Simulation summary

We ran DFT-PBE on Fe4PtNi3 in C2/m (+1.5% biaxial strain in the (001) plane) and found that its cell length a is 8.287 Å, its lattice constant b is 3.679 Å, its c is 7.128 Å, its ρ is 10.14 g/cm3, its average nearest-neighbor distance is 2.498 Å and its minimum first-shell distance around Fe is 2.469 Å.

We ran DFT-PBE on ScTaPb2Ge2 in C2 and found that its cell length a is 5.640 Å, its lattice constant b is 9.390 Å, its c is 5.500 Å, its ρ is 10.34 g/cm3, its average nearest-neighbor distance is 2.853 Å and its angle between the a and c axes of the conventional cell is 119.9 deg.